| compound | system | theory | nearest-neighbor distance from adsorbate Rh to surface Rh [Å] | minimum bond length from adsorbed-species carbon to surface rhodium [Å] | minimum bond length from adsorbed-species oxygen to surface rhodium [Å] | longest C–C bond in the adsorbed species [Å] | longest rhodium-oxygen bond length in the adsorbate [Å] | longest carbon-oxygen bond length in the adsorbate [Å] |
|---|---|---|---|---|---|---|---|---|
| Rh(acac)(cod) adsorbed on Rh(211) | acac: acetylacetonate, cod: 1,5-cyclooctadiene | rev-vdW-DF2 | 3.08 | 2.15 | 2.13 | 1.54 | 2.10 | 1.37 |